Computed values

At the r2SCAN+U+rVV10 level, orthorhombic TiOBr in Pmmn shows a C11 of 106 GPa, a C12 of 33.2 GPa, a C13 of 17.4 GPa, a C22 of 208 GPa, a C23 of 15.4 GPa and a C33 of 34.9 GPa.

At the r2SCAN+rVV10 level, triclinic Mg2In4Bi3 in P-1 shows a C11 of 52.6 GPa, a C12 of 34.5 GPa, a C13 of 35.9 GPa, a C22 of 57.3 GPa, a C23 of 32.2 GPa and a C33 of 51.0 GPa.

At the r²SCAN level, orthorhombic Zr3GaO in Cmcm shows a C11 of 215 GPa, a C12 of 132 GPa, a C13 of 118 GPa, a C22 of 210 GPa, a C23 of 88.8 GPa and a C33 of 278 GPa.

According to r2SCAN+rVV10, monoclinic C11H9NO4 in P2_1 has a C44 of 8.1 GPa, a C55 of 6.4 GPa, a C66 of 15.9 GPa, a C15 of 0.5 GPa, a C25 of -1.0 GPa and a C35 of 4.1 GPa.

At the r²SCAN level, hexagonal La2NiPtP2 in P-6m2 shows a C11 of 202 GPa, a C12 of 101 GPa, a C13 of 79.4 GPa, a C33 of 156 GPa and a C44 of 48.0 GPa.

At the r²SCAN level, cubic CuCo5Se8 in F-43m shows a C11 of 152 GPa, a C12 of 68.4 GPa and a C44 of 44.2 GPa.

According to r2SCAN+U, monoclinic Ba2Co(BO3)2 in C2/m has a C11 of 168 GPa, a C12 of 119 GPa, a C13 of 29.8 GPa, a C22 of 253 GPa, a C23 of 64.4 GPa and a C33 of 103 GPa.

At the r²SCAN level, orthorhombic HfZr2Rh in Cmcm shows a C44 of 37.0 GPa, a C55 of 52.7 GPa and a C66 of 44.5 GPa.

According to r²SCAN, Ag3In2(AsO4)3 in C2/c has a C44 of 32.8 GPa, a C55 of 37.9 GPa, a C66 of 22.7 GPa, a C15 of 17.8 GPa, a C25 of 7.1 GPa and a C35 of -0.5 GPa.

According to r²SCAN, M'-HoTaO4 has a C44 of 64.9 GPa, a C55 of 78.1 GPa, a C66 of 76.9 GPa, a C15 of 19.8 GPa, a C25 of -7.0 GPa and a C35 of 13.8 GPa.

According to r2SCAN+U, rhombohedral CaMn2HfO6 in R3 has a C15 of 8.3 GPa.

At the r²SCAN level, tetragonal Ti2VCoIr2Al2 in P-4m2 shows a C11 of 371 GPa, a C12 of 85.8 GPa, a C13 of 144 GPa, a C33 of 313 GPa, a C44 of 141 GPa and a C66 of 84.0 GPa.

According to r²SCAN, monoclinic Pt7Zn3 in C2/m has a C46 of 6.4 GPa.

At the r²SCAN level, tetragonal La5Pd2Al in I4/mcm shows a C11 of 66.6 GPa, a C12 of 44.1 GPa, a C13 of 35.5 GPa, a C33 of 60.0 GPa, a C44 of 12.4 GPa and a C66 of 17.8 GPa.

According to r²SCAN, tetragonal GaN in P4_2/mnm has a C11 of 276 GPa, a C12 of 126 GPa, a C13 of 121 GPa, a C33 of 389 GPa, a C44 of 90.9 GPa and a C66 of 103 GPa.

According to r²SCAN, monoclinic PdAu3Al in C2/m has a C11 of 160 GPa, a C12 of 128 GPa, a C13 of 128 GPa, a C22 of 194 GPa, a C23 of 117 GPa and a C33 of 214 GPa.

According to r²SCAN, orthorhombic Ag2GaSbS4 in Pmn2_1 has a C11 of 125 GPa, a C12 of 34.9 GPa, a C13 of 35.5 GPa, a C22 of 57.9 GPa, a C23 of 24.8 GPa and a C33 of 79.9 GPa.

According to r²SCAN, tetragonal Y5As4S in I4/m has a C16 of 18.4 GPa.

At the r²SCAN level, hexagonal Zr3Ti3CoSe2 in P-62m shows a C11 of 229 GPa, a C12 of 90.2 GPa, a C13 of 95.4 GPa, a C33 of 237 GPa and a C44 of 98.0 GPa.

According to r²SCAN, garnet-type Ca3Rh2Ge3O12 has a C11 of 253 GPa, a C12 of 92.5 GPa and a C44 of 59.5 GPa.

According to r²SCAN, tetragonal LaSnGe2 in P4/mmm has a C11 of 100 GPa, a C12 of 52.4 GPa, a C13 of 47.8 GPa, a C33 of 110 GPa, a C44 of 44.1 GPa and a C66 of 40.3 GPa.

At the r²SCAN level, FeB-type YCu in Pnma shows a C11 of 98.8 GPa, a C12 of 55.4 GPa, a C13 of 56.0 GPa, a C22 of 117 GPa, a C23 of 52.3 GPa and a C33 of 106 GPa.

At the r2SCAN+rVV10 level, gratonite (Pb9As4S15) shows a C11 of 63.7 GPa, a C12 of 23.8 GPa, a C13 of 25.2 GPa, a C33 of 45.5 GPa, a C44 of 18.1 GPa and a C14 of -6.4 GPa.

According to r2SCAN+rVV10, monoclinic Cu3(TeO3)2Br2 in C2/m has a C44 of 0.8 GPa, a C55 of 23.8 GPa, a C66 of 25.5 GPa, a C15 of -11.2 GPa, a C25 of -8.6 GPa and a C35 of -11.4 GPa.